First-principles data

At the MS-PBEl level, the neutral C vacancy (VC) (site 8 of 8) in ordered Hf₀.₆₂₅Zr₀.₃₇₅C (P3m1, no. 156) (48-atom supercell) shows an electronic density of states near the Fermi level (within about 0.4 eV) of 0.217 states/eV per atom.

At the optPBE-vdW level, a Si substitutional on Ga (SiGa) in Ca₄Ag₂InGa (R3̄m, no. 166) (sublattice concentration 1/4) shows an electronic density of states near the Fermi level (within about 0.4 eV) of 0.630 states/eV per atom.

At the PBEsol level, the neutral O vacancy (VO) (site 3 of 3) in La₃InO₃ (C2/m, no. 12) (28-atom supercell) (remark: doubtful: it relaxed to a cell whose proportions differ from the given one's by over 8%) shows an electronic density of states near the Fermi level (within about 0.4 eV) of 0.388 states/eV per atom.

At the HSE06 level, neutral N in an interstitial position (Nᵢ) in RhBi₄ (C2/m, no. 12) (30-atom supercell) shows an electronic density of states near the Fermi level (within about 0.4 eV) of 0.427 states/eV per atom.

At the r2SCAN level, a Pd substitutional on Pt (PdPt) in Nb₂Mn₃Pt (R3̄m, no. 166) (sublattice concentration 1/4) shows an electronic density of states near the Fermi level (within about 0.4 eV) of 0.934 states/eV per atom.

At the HSE06 level, a Cd substitutional on Sn (CdSn) (site 1 of 2) in Pd₁₂AgSn₃ (P4/mmm, no. 123) (sublattice concentration 1/6) shows an electronic density of states near the Fermi level (within about 0.4 eV) of 0.459 states/eV per atom.

At the PBEsol level, Si substituting for Ge in YPt2Ge (Pnma) (1 in 8) shows an electronic density of states near the Fermi level (within about 0.4 eV) of 0.368 states/eV per atom.

At the r2SCAN-L level, a neutral Mg-on-Ni antisite (MgNi) in MgNi₂In (P4/mmm, no. 123) (32-atom supercell) shows an electronic density of states near the Fermi level (within about 0.4 eV) of 0.519 states/eV per atom.

At the TM level, a Sn substitutional on Sb (SnSb) in CuSbSe (P2₁3, no. 198) (sublattice concentration 1/8) shows an electronic density of states near the Fermi level (within about 0.4 eV) of 0.422 states/eV per atom.

At the r2SCAN level, a Pb substitutional on Pd (PbPd) in FePtPdCu (I4̄m2, no. 119) (sublattice concentration 1/8) shows an electronic density of states near the Fermi level (within about 0.4 eV) of 0.436 states/eV per atom, a spin polarisation in the vicinity of the Fermi level of -45.47 % and a highest spin magnetic moment among all atomic sites of 3.470 μB.

According to r2SCAN, A15 V₃Sn has an electronic density of states near the Fermi level (within about 0.4 eV) of 1.268 states/eV per atom.

According to PBEsol, Nb₅MoSn₂ (P4̄m2, no. 115) has an electronic density of states near the Fermi level (within about 0.4 eV) of 1.019 states/eV per atom.

At the LDA level, ordered Ir₃Sn₀.₅Ge₀.₅ (I4̄2m, no. 121) shows an electronic density of states near the Fermi level (within about 0.4 eV) of 0.656 states/eV per atom.

At the rVV10 level, TaNb₂WSe₈ (Imm2, no. 44) (remark: doubtful: the cell's symmetry or starting geometry may have kept it from a lower structure) shows an electronic density of states near the Fermi level (within about 0.4 eV) of 0.631 states/eV per atom.

According to r2SCAN, Ti₄MoIr₃ (Fmmm, no. 69) has an electronic density of states near the Fermi level (within about 0.4 eV) of 0.566 states/eV per atom.

According to HSE06, the neutral Ge vacancy (VGe) (site 2 of 3) in Ir₅Ge₇ (I4mm, no. 107) (36-atom supercell) has an electronic density of states near the Fermi level (within about 0.4 eV) of 0.326 states/eV per atom.

At the PBEsol level, a S substitutional on O (SO) (next to 6 Ba) in Ba₃NiO₅ (I4/mcm, no. 140) (sublattice concentration 1/20) shows an electronic density of states near the Fermi level (within about 0.4 eV) of 0.611 states/eV per atom, a spin polarisation in the vicinity of the Fermi level of -20.16 %, a net spin magnetisation per cell of 15.84 μB and a highest spin magnetic moment among all atomic sites of 1.860 μB.

According to r2SCAN+D3(BJ)+SOC, a Sr substitutional on Ba (SrBa) in Ba₂ZnAl₇ (P4̄m2, no. 115) (sublattice concentration 1/8) has an electronic density of states near the Fermi level (within about 0.4 eV) of 0.270 states/eV per atom.

According to r2SCAN, ScFe₄Si₂ (P4₂/mnm, no. 136) has an electronic density of states near the Fermi level (within about 0.4 eV) of 0.743 states/eV per atom, a spin polarisation in the vicinity of the Fermi level of -15.41 % and a highest spin magnetic moment among all atomic sites of 1.923 μB.

According to r2SCAN, Ge substituting for Sn (next to 2 Bi, 6 Sc and 4 Sn) in Sc2Sn3Bi (I41/amd) (1 in 12) has an electronic density of states near the Fermi level (within about 0.4 eV) of 0.430 states/eV per atom.

At the r2SCAN level, Ru₃Rh (P6₃/mmc, no. 194) shows an electronic density of states near the Fermi level (within about 0.4 eV) of 0.887 states/eV per atom.

According to PBEsol, Ge substituting for In in Ba2Mg4InGa3 (P-4m2) (1 in 4) has an electronic density of states near the Fermi level (within about 0.4 eV) of 0.640 states/eV per atom.

At the r2SCAN+SOC level, a Ca substitutional on vanadium (Ca_V) in A15 V₃Pd (sublattice concentration 1/24) shows an electronic density of states near the Fermi level (within about 0.4 eV) of 1.164 states/eV per atom.

At the LDA level, Hf3Zr3In (P63/m) shows an electronic density of states near the Fermi level (within about 0.4 eV) of 1.097 states/eV per atom.

At the r2SCAN level, Ir substituting for Ge in A15 Nb3Ge (Pm-3n) (6.25% Ir) shows an electronic density of states near the Fermi level (within about 0.4 eV) of 0.942 states/eV per atom.

At the r2SCAN+SOC level, a neutral C vacancy (next to 1 Hf and 5 Nb) in HfNb5C4 (P-1) (30-atom cell) shows an electronic density of states near the Fermi level (within about 0.4 eV) of 0.495 states/eV per atom.

At the HSE06 level, an As substitutional on Si (AsSi) (4-fold site) in ThRuSi₃ (I4mm, no. 107) (sublattice concentration 1/15) shows an electronic density of states near the Fermi level (within about 0.4 eV) of 0.292 states/eV per atom.

According to r2SCAN-L, a Cl substitutional on O (ClO) (4-fold site) in Ca₅Ir₃O₁₂ (P6̄2m, no. 189) (sublattice concentration 1/24) has an electronic density of states near the Fermi level (within about 0.4 eV) of 0.535 states/eV per atom.

According to PBEsol, the neutral Bi vacancy (VBi) in MgAu₂Bi (P4/mmm, no. 123) (32-atom supercell) has an electronic density of states near the Fermi level (within about 0.4 eV) of 0.357 states/eV per atom.

According to HSE12s, Pd₆Au₅Al (Immm, no. 71) has an electronic density of states near the Fermi level (within about 0.4 eV) of 0.217 states/eV per atom.

According to r2SCAN+SOC, Zr₂V₃Pt (P6₃/mmc, no. 194) has an electronic density of states near the Fermi level (within about 0.4 eV) of 0.915 states/eV per atom.

At the r2SCAN+SOC level, TiNbC (R3m, no. 160) shows an electronic density of states near the Fermi level (within about 0.4 eV) of 0.668 states/eV per atom.